Within r²SCAN+rVV10, HoRbF4 (space group P6/mmm) is found to have a calculated density of 4.93 g cm⁻³ and a formation energy with respect to competing phases of 103 meV/atom.
In2MgSiP4 (space group Pc) was studied in r2SCAN, where its calculated density equals 3.62 g cm⁻³, its formation energy with respect to competing phases equals 10 meV/atom and its cohesive energy per atom equals 3.53 eV atom⁻¹.
Ru2MnO6 (space group P4_2/mnm) was studied in r²SCAN+U, where its calculated density equals 6.32 g cm⁻³, its formation energy with respect to competing phases equals 9 meV/atom and its N(EF) equals 0.56 per eV per atom.
Ca2Ge2F (space group C2/m) was studied in r2SCAN, where its calculated density equals 3.84 g cm⁻³, its cohesive energy per atom equals 4.24 eV atom⁻¹ and its N(EF) equals 0.17 per eV per atom.
Ti2CuBe3 (space group R-3m) was studied in r2SCAN, where its calculated density equals 4.44 g cm⁻³, its formation energy with respect to competing phases equals -2 meV/atom, its cohesive energy per atom equals 4.34 eV atom⁻¹ and its N(EF) equals 0.39 per eV per atom.
Ru5IrSi4 (space group P4mm) (no spin) was studied in PBE, where its calculated density equals 10.34 g cm⁻³, its cohesive energy per atom equals 6.39 eV atom⁻¹ and its N(EF) equals 0.63 per eV per atom.
ReB2 (space group P6/mmm) was studied in r2SCAN, where its calculated density equals 13.32 g cm⁻³, its cohesive energy per atom equals 6.41 eV atom⁻¹ and its N(EF) equals 0.31 per eV per atom. In the lab, ReB2 (P63/mmc) shows a density of 12.7 g/cm³.
Within r2SCAN, Cu3Sr2O4Cl2 (space group I4/mmm) is found to have a calculated density of 4.39 g cm⁻³, a formation energy with respect to competing phases of 20 meV/atom and a cohesive energy per atom of 4.43 eV atom⁻¹.
Cr5Mg2S7 (space group P1) was studied in r2SCAN, where its calculated density equals 3.74 g cm⁻³, its formation energy with respect to competing phases equals 64 meV/atom, its cohesive energy per atom equals 4.02 eV atom⁻¹ and its N(EF) equals 0.12 per eV per atom.
Within r²SCAN+rVV10, In4As2Se3 (space group Imm2) is found to have a calculated density of 5.37 g cm⁻³, a formation energy with respect to competing phases of 16 meV/atom and a cohesive energy per atom of 3.28 eV atom⁻¹.
Within r2SCAN, β-NaFeO2-type FeLiO2 is found to have a calculated density of 3.60 g cm⁻³, a formation energy with respect to competing phases of -90 meV/atom and a cohesive energy per atom of 4.91 eV atom⁻¹. As measured, FeLiO2 (cubic, Fm-3m) has a density of 4.368 g/cm³ (single crystal).
FeMgCsS3 (space group C2/m) was studied in r²SCAN+rVV10, where its calculated density equals 3.16 g cm⁻³ and its cohesive energy per atom equals 3.92 eV atom⁻¹.